According to r2SCAN, monoclinic Al<sub>3</sub>Co [C2/m] has a mass per unit volume of 4.07 g/cm³, a formation energy ΔE<sub>cp</sub> relative to the most competing phases of 1 meV per atom, a cohesive energy per atom of 4.24 eV atom⁻¹ and a total density of states (TDOS) at E<sub>F</sub> of 0.24 per eV per atom.

At the r2SCAN level, orthorhombic AsIr<sub>2</sub>O<sub>5</sub> [Pnma] shows a mass per unit volume of 9.74 g/cm³, a formation energy ΔE<sub>cp</sub> relative to the most competing phases of 124 meV per atom, a cohesive energy per atom of 4.81 eV atom⁻¹ and a total density of states (TDOS) at E<sub>F</sub> of 0.18 per eV per atom.

According to r2SCAN+rVV10, orthorhombic MoO<sub>6</sub>SbSc [P2<sub>1</sub>2<sub>1</sub>2] has a mass per unit volume of 4.96 g/cm³, a formation energy ΔE<sub>cp</sub> relative to the most competing phases of 23 meV per atom and a cohesive energy per atom of 5.79 eV atom⁻¹.

According to r2SCAN, BaZnPtTe3 [Pnma] has a mass per unit volume of 6.89 g/cm³, a formation energy ΔE<sub>cp</sub> relative to the most competing phases of 108 meV per atom and a cohesive energy per atom of 3.61 eV atom⁻¹.

According to r2SCAN, monoclinic MgN<sub>4</sub>Ta<sub>2</sub> [P2/c] has a mass per unit volume of 9.03 g/cm³, a formation energy ΔE<sub>cp</sub> relative to the most competing phases of 122 meV per atom and a cohesive energy per atom of 6.43 eV atom⁻¹.

At the r2SCAN+rVV10 level, Pd3InAs3 [P1] shows a mass per unit volume of 8.61 g/cm³, a formation energy ΔE<sub>cp</sub> relative to the most competing phases of 129 meV per atom, a cohesive energy per atom of 3.91 eV atom⁻¹ and a total density of states (TDOS) at E<sub>F</sub> of 0.29 per eV per atom.

At the r2SCAN+rVV10 level, triclinic NbO<sub>5</sub>Sb [P-1] (non-spin-polarized) shows a mass per unit volume of 5.96 g/cm³ and a cohesive energy per atom of 5.64 eV atom⁻¹.

According to r2SCAN+rVV10, Ni6GaAs5 [Pmmn] has a mass per unit volume of 7.98 g/cm³, a cohesive energy per atom of 4.31 eV atom⁻¹ and a total density of states (TDOS) at E<sub>F</sub> of 0.42 per eV per atom.

According to r2SCAN+rVV10, triclinic Nb<sub>2</sub>Te<sub>5</sub>Zn<sub>2</sub> [P1] has a mass per unit volume of 6.62 g/cm³, a formation energy ΔE<sub>cp</sub> relative to the most competing phases of 75 meV per atom, a cohesive energy per atom of 3.74 eV atom⁻¹ and a total density of states (TDOS) at E<sub>F</sub> of 0.26 per eV per atom.

At the r2SCAN level, Ti15MnC15H [R-3m] shows a mass per unit volume of 4.92 g/cm³, a formation energy ΔE<sub>cp</sub> relative to the most competing phases of 35 meV per atom, a cohesive energy per atom of 6.83 eV atom⁻¹ and a total density of states (TDOS) at E<sub>F</sub> of 0.24 per eV per atom.

At the r2SCAN level, orthorhombic CrInMnSbTi<sub>4</sub> [Pmm2] shows a mass per unit volume of 6.44 g/cm³, a formation energy ΔE<sub>cp</sub> relative to the most competing phases of 121 meV per atom, a cohesive energy per atom of 4.02 eV atom⁻¹ and a total density of states (TDOS) at E<sub>F</sub> of 0.41 per eV per atom.

According to r2SCAN, rhombohedral Al<sub>4</sub>Si<sub>13</sub> [R3m] (non-spin-polarized) has a mass per unit volume of 2.25 g/cm³, a cohesive energy per atom of 4.24 eV atom⁻¹ and a total density of states (TDOS) at E<sub>F</sub> of 0.168 per eV per atom.

According to r2SCAN, monoclinic As<sub>2</sub>CCa<sub>5</sub> [P2<sub>1</sub>/c] has a mass per unit volume of 3.00 g/cm³ and a formation energy ΔE<sub>cp</sub> relative to the most competing phases of 68 meV per atom.

According to r2SCAN, trigonal CuLiMn<sub>3</sub>Se<sub>4</sub> [P3m1] has a mass per unit volume of 4.68 g/cm³, a formation energy ΔE<sub>cp</sub> relative to the most competing phases of 26 meV per atom and a cohesive energy per atom of 3.67 eV atom⁻¹.

At the r2SCAN+rVV10 level, monoclinic AgP<sub>3</sub>Ru<sub>2</sub> [Pm] shows a mass per unit volume of 7.56 g/cm³, a formation energy ΔE<sub>cp</sub> relative to the most competing phases of 85 meV per atom, a cohesive energy per atom of 5.01 eV atom⁻¹ and a total density of states (TDOS) at E<sub>F</sub> of 0.15 per eV per atom.

At the r2SCAN+U level, monoclinic BaCr<sub>2</sub>O<sub>5</sub>Pb [P2<sub>1</sub>/m] shows a mass per unit volume of 7.11 g/cm³ and a formation energy ΔE<sub>cp</sub> relative to the most competing phases of 133 meV per atom.

According to r2SCAN+rVV10, sulvanite-type Cu<sub>3</sub>Se<sub>4</sub>Ta has a mass per unit volume of 6.45 g/cm³, a formation energy ΔE<sub>cp</sub> relative to the most competing phases of -67 meV per atom and a cohesive energy per atom of 4.51 eV atom⁻¹.

At the r2SCAN level, monoclinic CrNb<sub>3</sub>Sb<sub>8</sub> [Pm] shows a mass per unit volume of 7.93 g/cm³, a formation energy ΔE<sub>cp</sub> relative to the most competing phases of 64 meV per atom, a cohesive energy per atom of 3.80 eV atom⁻¹ and a total density of states (TDOS) at E<sub>F</sub> of 0.18 per eV per atom.

At the r2SCAN level, tetragonal NbO<sub>2</sub>Sr [I4/mmm] shows a mass per unit volume of 5.62 g/cm³, a formation energy ΔE<sub>cp</sub> relative to the most competing phases of 177 meV per atom, a cohesive energy per atom of 5.99 eV atom⁻¹ and a total density of states (TDOS) at E<sub>F</sub> of 0.30 per eV per atom.

According to r2SCAN+U, monoclinic Ir<sub>2</sub>MnO<sub>5</sub> [C2/c] has a mass per unit volume of 9.74 g/cm³, a formation energy ΔE<sub>cp</sub> relative to the most competing phases of 184 meV per atom and a total density of states (TDOS) at E<sub>F</sub> of 0.26 per eV per atom.

At the r2SCAN level, monoclinic ordered K<sub>0.5</sub>Li<sub>0.5</sub>O [C2/m] shows a mass per unit volume of 2.54 g/cm³ and a cohesive energy per atom of 3.40 eV atom⁻¹.

According to PBEsol, rhombohedral BeCrN<sub>2</sub> [R3m] has a mass per unit volume of 4.93 g/cm³ and a formation energy ΔE<sub>cp</sub> relative to the most competing phases of 13 meV per atom.

At the r2SCAN+rVV10 level, monoclinic La<sub>2</sub>S<sub>6</sub>TiW [P2<sub>1</sub>/m] shows a mass per unit volume of 5.88 g/cm³, a formation energy ΔE<sub>cp</sub> relative to the most competing phases of 79 meV per atom, a cohesive energy per atom of 5.84 eV atom⁻¹ and a total density of states (TDOS) at E<sub>F</sub> of 0.15 per eV per atom.

According to r2SCAN, orthorhombic AlMo<sub>4</sub>N<sub>5</sub> [P2<sub>1</sub>2<sub>1</sub>2] has a mass per unit volume of 7.49 g/cm³, a formation energy ΔE<sub>cp</sub> relative to the most competing phases of 51 meV per atom, a cohesive energy per atom of 5.72 eV atom⁻¹ and a total density of states (TDOS) at E<sub>F</sub> of 0.11 per eV per atom.